Crystal; Case; Method; Remark; Result
reaction Co(iPr-amd)2(g) + 12 O2(g) → Co(s) + 12 CO2(g) + 4 HCN(g) + 15 H2(g); iPr-amd: N,N'-diisopropylacetamidinate; r2SCAN+rVV10//rev-vdW-DF2; this method missed its lab check, putting depositions too far uphill; "E_elec(products) − E_elec(reactants) -33.95 eV; Gibbs free energy of reaction at 200 °C and 1 bar partial pressure of each gas -48.00 eV; Gibbs free energy of reaction at 300 °C and 1 bar partial pressure of each gas -50.31 eV; Gibbs free energy of reaction at 400 °C and 1 bar partial pressure of each gas -52.65 eV"
TiSi2(s) formation via TiF4(g) + 8 SiH2I2(g) → TiSi2(s) + 4 SiI4(g) + 2 SiF2(g) + 8 H2(g); -; RPBE//rev-vdW-DF2; this method missed its lab check, putting depositions too far uphill; "E_elec(products) − E_elec(reactants) 2.87 eV; Gibbs free energy of reaction at 200 °C and 1 bar partial pressure of each gas 0.48 eV; Gibbs free energy of reaction at 300 °C and 1 bar partial pressure of each gas 0.04 eV; Gibbs free energy of reaction at 400 °C and 1 bar partial pressure of each gas -0.40 eV"
reaction 3 AlH3(N(CH3)3)(g) + WF6(g) → W(s) + 3 AlHF2(g) + 3 N(CH3)3(g) + 3 H2(g); -; optB88-vdW//rev-vdW-DF2; this method missed its lab check, putting depositions too far uphill; "E_elec(products) − E_elec(reactants) -3.57 eV; Gibbs free energy of reaction at 200 °C and 1 bar partial pressure of each gas -7.24 eV; Gibbs free energy of reaction at 300 °C and 1 bar partial pressure of each gas -7.94 eV; Gibbs free energy of reaction at 400 °C and 1 bar partial pressure of each gas -8.64 eV"
the reaction 21/5 Ti5Si3(s) + SiH3CH3(g) → 17/5 Ti5Si4(s) + 3 TiH2(s) + TiC(s); -; RPBE//rev-vdW-DF2; not checked against measurements; "E_elec(products) − E_elec(reactants) -2.40 eV; Gibbs free energy of reaction at 200 °C and 1 bar partial pressure of each gas -1.27 eV; Gibbs free energy of reaction at 300 °C and 1 bar partial pressure of each gas -1.00 eV; Gibbs free energy of reaction at 400 °C and 1 bar partial pressure of each gas -0.74 eV"
reaction 3 Al(CH3CH(CH2)CH3)3(g) + 2 Ni(PF3)4(g) → Ni2Al3(s) + 9/2 CH3CH(CH3)CH3(g) + 9/2 CH3C(CH2)CH3(g) + 8 PF3(g); -; RPBE//rev-vdW-DF2; this method missed its lab check, putting depositions too far uphill; "E_elec(products) − E_elec(reactants) -1.83 eV; Gibbs free energy of reaction at 200 °C and 1 bar partial pressure of each gas -11.40 eV; Gibbs free energy of reaction at 300 °C and 1 bar partial pressure of each gas -13.23 eV; Gibbs free energy of reaction at 400 °C and 1 bar partial pressure of each gas -15.03 eV"
reaction Cu(hfac)2(g) + 7 N2O(g) → Cu(s) + 5/2 CF4(g) + 7/2 CO2(g) + 4 CO(g) + 7 N2(g) + 2 HF(g); hfac: hexafluoroacetylacetonate; RPBE//rev-vdW-DF2; this method missed its lab check, putting depositions too far uphill; "E_elec(products) − E_elec(reactants) -17.57 eV; Gibbs free energy of reaction at 200 °C and 1 bar partial pressure of each gas -26.42 eV; Gibbs free energy of reaction at 300 °C and 1 bar partial pressure of each gas -28.09 eV; Gibbs free energy of reaction at 400 °C and 1 bar partial pressure of each gas -29.77 eV"
reaction 2 Ni(CH2CHCH2)Cp(g) + 2 SiHCl3(g) → Ni2Si(s) + 2 CpH(g) + SiCl2(g) + 3 C2H2(g) + 4 HCl(g); -; optB88-vdW//rev-vdW-DF2; this method missed its lab check, putting depositions too far uphill; "E_elec(products) − E_elec(reactants) 8.79 eV; Gibbs free energy of reaction at 200 °C and 1 bar partial pressure of each gas 3.93 eV; Gibbs free energy of reaction at 300 °C and 1 bar partial pressure of each gas 3.03 eV; Gibbs free energy of reaction at 400 °C and 1 bar partial pressure of each gas 2.14 eV"
reaction 2 MoOCl4(g) + B2H6(g) → Mo(s) + MoO2Cl2(g) + 2 BCl3(g) + 3 H2(g); -; RPBE//rev-vdW-DF2; this method missed its lab check, putting depositions too far uphill; "E_elec(products) − E_elec(reactants) -1.72 eV; Gibbs free energy of reaction at 200 °C and 1 bar partial pressure of each gas -3.86 eV; Gibbs free energy of reaction at 300 °C and 1 bar partial pressure of each gas -4.22 eV; Gibbs free energy of reaction at 400 °C and 1 bar partial pressure of each gas -4.59 eV"
reaction Ni(acac)2(g) + CH3OH(g) → Ni(s) + 2 Hacac(g) + HCHO(g); Hacac: acetylacetone (enol), acac: acetylacetonate; RPBE//rev-vdW-DF2; this method missed its lab check, putting depositions too far uphill; "E_elec(products) − E_elec(reactants) 0.46 eV; Gibbs free energy of reaction at 200 °C and 1 bar partial pressure of each gas -0.56 eV; Gibbs free energy of reaction at 300 °C and 1 bar partial pressure of each gas -0.74 eV; Gibbs free energy of reaction at 400 °C and 1 bar partial pressure of each gas -0.91 eV"
the reaction ZrBr4(g) + 8 SiH3Cl(g) → ZrSi2(s) + 2 SiBr2(g) + 4 SiCl2(g) + 12 H2(g); -; r2SCAN+rVV10//rev-vdW-DF2; this method missed its lab check, putting depositions too far uphill; "E_elec(products) − E_elec(reactants) 10.27 eV; Gibbs free energy of reaction at 200 °C and 1 bar partial pressure of each gas 4.43 eV; Gibbs free energy of reaction at 300 °C and 1 bar partial pressure of each gas 3.35 eV; Gibbs free energy of reaction at 400 °C and 1 bar partial pressure of each gas 2.26 eV"
reaction Ir(CH2CHCH2)(CO)3(g) + 1/3 NH3(g) → Ir(s) + 3/2 C2H2(g) + 3 CO(g) + 3/2 H2(g) + 1/6 N2(g); -; r2SCAN+rVV10//rev-vdW-DF2; this method missed its lab check, putting depositions too far uphill; "E_elec(products) − E_elec(reactants) 6.01 eV; Gibbs free energy of reaction at 200 °C and 1 bar partial pressure of each gas 2.24 eV; Gibbs free energy of reaction at 300 °C and 1 bar partial pressure of each gas 1.57 eV; Gibbs free energy of reaction at 400 °C and 1 bar partial pressure of each gas 0.90 eV"
reaction of IrF6(g) with 1/2 Si3H8(g) to give IrSi(s), 1/2 SiF4(g) and 4 HF(g); -; rev-vdW-DF2; this method missed its lab check, putting depositions too far uphill; "E_elec(products) − E_elec(reactants) -10.17 eV; Gibbs free energy of reaction at 200 °C and 1 bar partial pressure of each gas -11.81 eV; Gibbs free energy of reaction at 300 °C and 1 bar partial pressure of each gas -12.19 eV; Gibbs free energy of reaction at 400 °C and 1 bar partial pressure of each gas -12.56 eV"
reaction Ru(Me-amd)2(CO)2(g) + chd(g) → Ru(s) + cyclo[CH2CH2CH2CH2CHCH](g) + 2 CH3NC(CH3)NCH2(g) + 2 CO(g); Me-amd: N,N'-dimethylacetamidinate, chd: 1,3-cyclohexadiene; r2SCAN+rVV10//rev-vdW-DF2; this method missed its lab check, putting depositions too far uphill; "E_elec(products) − E_elec(reactants) 3.57 eV; Gibbs free energy of reaction at 200 °C and 1 bar partial pressure of each gas 1.20 eV; Gibbs free energy of reaction at 300 °C and 1 bar partial pressure of each gas 0.76 eV; Gibbs free energy of reaction at 400 °C and 1 bar partial pressure of each gas 0.32 eV"
the reaction 1/2 [RhCl(CO)2]2(g) + 1/4 [AlH(CH3)2]2(g) → Rh(s) + 1/2 Al(CH3)Cl2(g) + 2 CO(g) + 1/2 CH4(g); -; optB88-vdW//rev-vdW-DF2; this method missed its lab check, putting depositions too far uphill; E_elec(products) − E_elec(reactants) 0.39 eV
the reaction Mo(CO)6(g) + NH3(g) → MoN(s) + 6 CO(g) + 3/2 H2(g); -; rev-vdW-DF2; this method missed its lab check, putting depositions too far uphill; "E_elec(products) − E_elec(reactants) 4.78 eV; Gibbs free energy of reaction at 200 °C and 1 bar partial pressure of each gas 0.60 eV; Gibbs free energy of reaction at 300 °C and 1 bar partial pressure of each gas -0.14 eV; Gibbs free energy of reaction at 400 °C and 1 bar partial pressure of each gas -0.87 eV"
reaction Cu(hfac)(cod)(g) + 2 Al(CH3CH(CH2)CH3)3(g) → CuAl2(s) + cod(g) + 3/5 CF2CCHCCF(g) + 11/10 CH3CH(CH3)CH3(g) + 49/10 CH3C(CH2)CH3(g) + 2 CO(g) + 21/5 HF(g); cod: 1,5-cyclooctadiene, hfac: hexafluoroacetylacetonate; RPBE//rev-vdW-DF2; this method missed its lab check, putting depositions too far uphill; "E_elec(products) − E_elec(reactants) 2.63 eV; Gibbs free energy of reaction at 200 °C and 1 bar partial pressure of each gas -6.27 eV; Gibbs free energy of reaction at 300 °C and 1 bar partial pressure of each gas -7.98 eV; Gibbs free energy of reaction at 400 °C and 1 bar partial pressure of each gas -9.68 eV"
gas–solid reaction 7 Al(CH3)3(g) + ZrF4(g) → ZrAl3(s) + 4 AlF(g) + 21 CH3(g); -; r2SCAN+rVV10//rev-vdW-DF2; this method missed its lab check, putting depositions too far uphill; "E_elec(products) − E_elec(reactants) 40.29 eV; Gibbs free energy of reaction at 200 °C and 1 bar partial pressure of each gas 27.57 eV; Gibbs free energy of reaction at 300 °C and 1 bar partial pressure of each gas 25.31 eV; Gibbs free energy of reaction at 400 °C and 1 bar partial pressure of each gas 23.08 eV"
the reaction 1/2 [ScCl3]2(g) + 5/4 Si2H6(g) → ScSi(s) + 3/2 SiCl2(g) + 15/4 H2(g); -; optB88-vdW//rev-vdW-DF2; this method missed its lab check, putting depositions too far uphill; "E_elec(products) − E_elec(reactants) 3.19 eV; Gibbs free energy of reaction at 200 °C and 1 bar partial pressure of each gas 1.10 eV; Gibbs free energy of reaction at 300 °C and 1 bar partial pressure of each gas 0.71 eV; Gibbs free energy of reaction at 400 °C and 1 bar partial pressure of each gas 0.32 eV"
the reaction Pt(acac)2(g) + 4 chd(g) → Pt(s) + 2 Hacac(g) + 4 C6H6(g) + 3 H2(g); Hacac: acetylacetone (enol), acac: acetylacetonate, chd: 1,3-cyclohexadiene; rev-vdW-DF2; this method missed its lab check, putting depositions too far uphill; "E_elec(products) − E_elec(reactants) -2.41 eV; Gibbs free energy of reaction at 200 °C and 1 bar partial pressure of each gas -5.52 eV; Gibbs free energy of reaction at 300 °C and 1 bar partial pressure of each gas -6.03 eV; Gibbs free energy of reaction at 400 °C and 1 bar partial pressure of each gas -6.54 eV"
reaction 2 Co(tmeda)Cl2(g) + SiCl4(g) + 4 H2(g) → Co2Si(s) + 2 tmeda(g) + 8 HCl(g); tmeda: tetramethylethylenediamine; r2SCAN+rVV10//rev-vdW-DF2; this method missed its lab check, putting depositions too far uphill; "E_elec(products) − E_elec(reactants) 5.05 eV; Gibbs free energy of reaction at 200 °C and 1 bar partial pressure of each gas 2.72 eV; Gibbs free energy of reaction at 300 °C and 1 bar partial pressure of each gas 2.27 eV; Gibbs free energy of reaction at 400 °C and 1 bar partial pressure of each gas 1.82 eV"
reaction 5 Ti(CH3)2Cp2(g) + 9 SiH2I2(g) → Ti5Si3(s) + 10 CpH(g) + 6 SiHI3(g) + 5 C2H4(g) + 6 H2(g); -; r2SCAN+rVV10//rev-vdW-DF2; this method missed its lab check, putting depositions too far uphill; "E_elec(products) − E_elec(reactants) 9.84 eV; Gibbs free energy of reaction at 200 °C and 1 bar partial pressure of each gas 0.55 eV; Gibbs free energy of reaction at 300 °C and 1 bar partial pressure of each gas -1.23 eV; Gibbs free energy of reaction at 400 °C and 1 bar partial pressure of each gas -2.98 eV"
the reaction Ti(C6H6)2(g) + 3 AlH3(N(CH3)3)(g) → Al3Ti(s) + C6H6(g) + 3 N(CH3)3(g) + CH3CH2CH3(g) + 5/4 C2H4(g) + 1/2 CH4(g); -; r2SCAN+rVV10//rev-vdW-DF2; this method missed its lab check, putting depositions too far uphill; "E_elec(products) − E_elec(reactants) -3.93 eV; Gibbs free energy of reaction at 200 °C and 1 bar partial pressure of each gas -5.18 eV; Gibbs free energy of reaction at 300 °C and 1 bar partial pressure of each gas -5.56 eV; Gibbs free energy of reaction at 400 °C and 1 bar partial pressure of each gas -5.93 eV"
reaction 7/2 Ti(N(CH3)2)2Cl2(g) + 1/2 Si2Cl6(g) → TiSi(s) + 5/2 TiCl4(g) + 7 CH3NCH2(g) + 7/2 H2(g); -; optB88-vdW//rev-vdW-DF2; this method missed its lab check, putting depositions too far uphill; "E_elec(products) − E_elec(reactants) 10.46 eV; Gibbs free energy of reaction at 200 °C and 1 bar partial pressure of each gas 3.33 eV; Gibbs free energy of reaction at 300 °C and 1 bar partial pressure of each gas 2.12 eV; Gibbs free energy of reaction at 400 °C and 1 bar partial pressure of each gas 0.89 eV"
overall reaction MoCl4(g) + 4 SiH2I2(g) = MoSi2(s) + 2 SiCl2(g) + 8 HI(g); -; r2SCAN+rVV10//rev-vdW-DF2; this method missed its lab check, putting depositions too far uphill; "E_elec(products) − E_elec(reactants) 4.78 eV; Gibbs free energy of reaction at 200 °C and 1 bar partial pressure of each gas 1.47 eV; Gibbs free energy of reaction at 300 °C and 1 bar partial pressure of each gas 0.87 eV; Gibbs free energy of reaction at 400 °C and 1 bar partial pressure of each gas 0.26 eV"